Simulation summary

| Formula | Space group | Case | lab value | Theory | Calculated band gap [eV] |
|---|---|---|---|---|---|
| InAlN$_{2}$ | R3m, #160 | - | Al0.5In0.5N (alloy, wurtzite, P63mc): optical gap = 2.56 eV (film, sputtered on sapphire, degenerate n-type 10^20-10^21 cm-3, Burstein-Moss shifted) | DFT (LDA) | 0.9 |
| CrB-type scandium monosilicide | Cmcm, #63 | - | band gap = 0 eV (metallic, no gap) | HSE12s+SOC | 0.0 |
| TiVN | P4/mmm | - | - | HISS | 0.0 |
| Zn$_{3}$SnSeTe$_{3}$ | P4/mmm, #123 | - | - | DFT (PBEsol) | 0.0 |
| Sr2OsGa | R3m | - | - | r2SCAN+SOC | 0.0 |
| Ba$_{2}$SrIn | P4mm, #99 | - | - | DFT (PBEsol) | 0.0 |
| InGa$_{2}$Al$_{3}$Sb$_{6}$ | P3m1, #156 | at 1 GPa | - | hybrid DFT (HSE06) | 0.8 |
| PdNi$_{2}$InSb | P3m1, #156 | at 2.5 GPa | - | hybrid DFT (HSE06) | 0.0 |
| TiAl3 | Fmmm | - | TiAl3 (phase not stated): band gap = 0 eV (metallic, no gap) | DFT (PBEsol) | 0.0 |
| Na$_{2}$YBiO$_{4}$ | P2/m, #10 | at 5 GPa | - | DFT (LDA) | 2.2 |
| Hf$_{2}$SnS$_{2}$Se$_{4}$ | P3m1, #156 | -3% (0001) biaxial strain | - | r2SCAN+rVV10 | 0.3 |
| BeAg2GeTe3Se | P1 | - | - | DD-RSH-CAM | 1.3 |
| AlBAsSb | R3m, #160 | - | - | OFR2 | 0.0 |
| MnZnS$_{2}$ | P$\bar{4}$m2, #115 | - | - | rVV10 | 1.3 |
| yttrium pyrogermanate (Y$_{2}$Ge$_{2}$O$_{7}$) | C2/m, #12 | - | - | DFT (LDA) | 4.0 |
| Pb4CdHgS4Se2 | P1 | - | - | hybrid DFT (HSE06) | 1.3 |
| Mg$_{6}$TeS$_{4}$Se | Cm, #8 | - | - | AK13 | 5.4 |
| CuAu-I GaAlAs$_{2}$ | - | - | - | hybrid DFT (HSE06) | 1.9 |
| CoPdPt$_{2}$N | P4/mmm, #123 | keeping the CoPdNi$_{2}$N lattice | - | hybrid DFT (HSE06) | 0.0 |
| K$_{2}$CdSnO$_{4}$ | I$\bar{4}$, #82 | - | - | GW (G0W0@HSE06) | 3.9 |
| aluminum nitride (AlN) | R3m, #160 | +0.8% uniaxial deformation along [0001] | unstrained AlN (2H, P63mc): band gap = 6.2 eV (300 K) | DSH | 6.2 |
| As$_{2}$SSe$_{2}$ | C2/m, #12 | - | As2SSe2 (amorphous): optical gap = 1.62 eV (298 K, photon energy where absorption coefficient is about 8 cm-1, optical transmission) | HSE06+D3(BJ) | 0.7 |
| In2Al2PAs3 | R3m | on the lattice of In2Al2PSb3 | - | HISS | 0.5 |
| SrCa$_{2}$As$_{2}$ | P$\bar{3}$m1, #164 | - | - | hybrid DFT (HSE06) | 2.2 |